Computed values

formula  space group  method  calculated band gap [eV]
Si2TeSe3  P42nm  r2SCAN+rVV10  0.5
Al2CdSiAs4  P-42m  r2SCAN+rVV10  0.4